Formula & Functional & Remark & Result \\
\hline
1L GaTe/Mo(110) interface & r2SCAN+rVV10 with HSE06 band edges & this method failed a lab check: a barrier's change between two contacts, against spectra & n-type Schottky barrier 0.660 eV; p-type Schottky barrier 1.46 eV \\
TiSi₂(010) (Cmcm)/hexagonal Li₃P(0001) junction & r2SCAN+rVV10 & this method failed a lab check: work of separation & W_sep 1.36 J/m2 \\
cubic NaCl(100) grown on orthorhombic FeP₂(101) & r2SCAN+rVV10 with HSE06 band edges & - & valence band offset (NaCl relative to FeP₂) -2.52 eV; conduction band offset (NaCl relative to FeP₂) 2.55 eV \\
I4/mcm Ni2B(101) on Fm-3m CaS(100) & r2SCAN+rVV10 & this method failed a lab check: work of separation & W_sep 1.49 J/m2 \\